First-principles data

- LiSrMgGaSe4 [I-4], K on Sr's site: the study of a defect (r²SCAN, along one configuration coordinate) defect luminescence FWHM at room temperature 0.45 eV, Huang-Rhys factor of the defect 27.9
- AgYBr2Cl2 [Cmmm, No. 65], Ca atom occupying an Y lattice site: the study of a defect (r²SCAN, along one configuration coordinate) defect luminescence FWHM at room temperature 0.45 eV, Huang-Rhys factor of the defect 20.6
- Li6Cu4Be5Sn4SiS20 [I-4], Ni on Cu's site: the study of a defect (r²SCAN, along one configuration coordinate) defect luminescence FWHM at room temperature 0.30 eV, Huang-Rhys factor of the defect 6.8
- As4S6 [Fd-3m, No. 227], As antisite on the S site: the study of a defect (r²SCAN+rVV10, along one configuration coordinate) defect luminescence FWHM at room temperature 0.37 eV, Huang-Rhys factor of the defect 23.0
- AgLuSe2 [Pnma, No. 62], As atom occupying a Se lattice site: the study of a defect (r²SCAN, along one configuration coordinate) defect luminescence FWHM at room temperature 0.31 eV, Huang-Rhys factor of the defect 18.1
- Cu2K4Te2S [C2/c, No. 15], Ni atom occupying a Cu lattice site: the study of a defect (r²SCAN, along one configuration coordinate) defect luminescence FWHM at room temperature 0.35 eV, Huang-Rhys factor of the defect 24.2
- PbSn2I6 [P-31m], Tl on Pb's site: the study of a defect (r²SCAN+rVV10, along one configuration coordinate) (remark: relaxed again to a c axis 8% shorter than its try's) defect luminescence FWHM at room temperature 0.38 eV, Huang-Rhys factor of the defect 38.8
- In2CaS4 [Cccm, No. 66], Cd atom occupying an In lattice site: the study of a defect (r²SCAN, along one configuration coordinate) defect luminescence FWHM at room temperature 0.42 eV, Huang-Rhys factor of the defect 27.4
- CdMg3Te4 [P-43m, No. 215], P atom occupying a Te lattice site: the study of a defect (r²SCAN+rVV10, along one configuration coordinate) defect luminescence FWHM at room temperature 0.36 eV, Huang-Rhys factor of the defect 13.4
- Ga2S3 [Cmc2_1, No. 36], P atom occupying a S lattice site: the study of a defect (r²SCAN, along one configuration coordinate) defect luminescence FWHM at room temperature 0.44 eV, Huang-Rhys factor of the defect 24.3
- Sn4Ag3Na2K3O12 [C2/m, No. 12], Pd atom occupying an Ag lattice site: the study of a defect (r²SCAN, along one configuration coordinate) defect luminescence FWHM at room temperature 0.37 eV, Huang-Rhys factor of the defect 4.6
- GaZn2RbS4 [C2/c, No. 15], As atom occupying a S lattice site: the study of a defect (r²SCAN, along one configuration coordinate) defect luminescence FWHM at room temperature 0.37 eV, Huang-Rhys factor of the defect 14.0
- Al4P2I3Br3 [I-4, No. 82], Te atom occupying an I lattice site: the study of a defect (r²SCAN, along one configuration coordinate) defect luminescence FWHM at room temperature 0.37 eV, Huang-Rhys factor of the defect 12.6
- IrSbPS4Br3 [P-1, No. 2], Mg atom occupying an Ir lattice site: the study of a defect (r²SCAN+rVV10, along one configuration coordinate) defect luminescence FWHM at room temperature 0.30 eV
- HfOSe [P2_13, No. 198], As atom occupying a Se lattice site: the study of a defect (r²SCAN, along one configuration coordinate) defect luminescence FWHM at room temperature 0.37 eV, Huang-Rhys factor of the defect 9.8